Computed values

Ti6AlSiC4 in No. 187, (0001) plane strained biaxially by +3%, remaining dimensions unchanged | r2SCAN+D3(BJ)-ATM (remark: doubtful: the average over energy may be far from the value at the Fermi level itself, and can even change the other way) | average DOS within approximately ±0.4 eV of the Fermi level 0.310 states/eV per atom
Al3B4N7 in Cm, at 2 GPa | rVV10 | volume per atom 10.6 Å^3/atom